Relaxed structures from a DFT study of a free-standing 1.14 nm thick (110) film of WSi2 (I4/mmm); 5 atomic layers, with 5.6 F atoms/nm² adsorbed in an ordered layer on the top face

They can include metastable forms, forms that only their symmetry keeps from distorting, and reference structures, such as a clean host or a free molecule. Many lattices were held, and may come from another functional.

A film (1 F, 10 Si and 5 W atoms), relaxed in PBEsol:
16
Lattice="4.5148 0 0 2.227 3.9273 0 0 0 24.1" pbc="T T F"
Si 2.339 1.322 7.421
Si 4.515 2.589 7.423
W 2.283 3.92 7.567
Si 1.172 0.643 9.708
Si 5.68 3.269 9.703
W 3.425 1.955 9.752
Si 2.301 1.299 12.006
Si 4.552 2.611 11.985
W 2.279 3.915 11.98
W 3.42 1.958 14.21
Si 1.162 0.635 14.27
Si 5.668 3.264 14.29
W 2.3 3.919 16.41
Si 2.298 1.359 16.453
Si 4.538 2.658 16.785
F 4.569 1.757 18.264

A film (1 F, 10 Si and 5 W atoms), relaxed in PBEsol:
16
Lattice="4.5148 0 0 2.227 3.9273 0 0 0 24.1" pbc="T T F"
Si 2.283 1.374 7.445
Si 4.458 2.641 7.445
W 4.512 0.043 7.589
Si 1.113 0.695 9.725
Si 5.621 3.32 9.729
W 3.369 2.008 9.773
W 4.512 0.047 12.002
Si 2.24 1.353 12.006
Si 4.489 2.664 12.027
W 3.371 2.006 14.229
Si 1.123 0.699 14.31
Si 5.627 3.326 14.292
W 4.488 0.042 16.428
Si 4.487 2.607 16.478
Si 2.249 1.305 16.803
F 2.214 2.142 18.306

A film (1 F, 10 Si and 5 W atoms), relaxed in PBEsol:
16
Lattice="4.5148 0 0 2.227 3.9273 0 0 0 24.1" pbc="T T F"
Si 2.265 1.316 7.468
Si 4.443 2.585 7.468
W 6.725 3.914 7.611
Si 1.099 0.637 9.745
Si 5.609 3.264 9.745
W 3.354 1.951 9.801
Si 2.229 1.295 12.025
Si 4.48 2.606 12.025
W 6.725 3.914 12.04
Si 1.099 0.637 14.316
W 3.354 1.951 14.292
Si 5.609 3.264 14.316
Si 2.263 1.315 16.562
Si 4.445 2.586 16.562
W 6.725 3.914 16.588
F 6.725 3.914 18.524

A film (1 F, 10 Si and 5 W atoms, net moment 0.3 μB), relaxed in r2SCAN:
16
Lattice="4.5148 0 0 2.227 3.9273 0 0 0 24.1" pbc="T T F"
Si 2.266 1.317 7.46
Si 4.442 2.584 7.46
W 6.725 3.914 7.606
Si 1.1 0.637 9.738
Si 5.609 3.264 9.738
W 3.354 1.951 9.79
Si 2.23 1.296 12.023
Si 4.479 2.606 12.023
W 6.725 3.914 12.04
Si 1.098 0.636 14.319
W 3.354 1.951 14.296
Si 5.61 3.265 14.319
Si 2.262 1.315 16.557
Si 4.446 2.587 16.557
W 6.725 3.914 16.61
F 6.725 3.914 18.549

A film (1 F, 10 Si and 5 W atoms), relaxed in PBEsol:
16
Lattice="4.5148 0 0 2.227 3.9273 0 0 0 24.1" pbc="T T F"
Si 2.288 1.334 7.446
Si 4.463 2.601 7.444
W 0.005 0.004 7.59
Si 1.123 0.656 9.727
Si 5.631 3.281 9.731
W 3.379 1.97 9.776
W 0.012 0.008 12.005
Si 2.25 1.312 12.009
Si 4.506 2.626 12.031
W 3.392 1.977 14.222
Si 1.142 0.667 14.32
Si 5.637 3.285 14.302
W 6.735 3.924 16.426
Si 4.464 2.602 16.512
Si 2.258 1.316 16.871
F 2.129 1.241 18.528

A film (1 F, 10 Si and 5 W atoms), relaxed in r2SCAN:
16
Lattice="4.5148 0 0 2.227 3.9273 0 0 0 24.1" pbc="T T F"
Si 2.292 1.337 7.43
Si 4.468 2.604 7.428
W 0.009 0.006 7.578
Si 1.125 0.657 9.715
Si 5.635 3.284 9.719
W 3.382 1.971 9.76
W 0.014 0.01 11.999
Si 2.253 1.314 12.002
Si 4.508 2.627 12.027
W 3.396 1.979 14.22
Si 1.143 0.667 14.322
Si 5.639 3.286 14.309
W 6.736 3.925 16.435
Si 4.449 2.593 16.521
Si 2.279 1.329 16.919
F 2.086 1.217 18.557
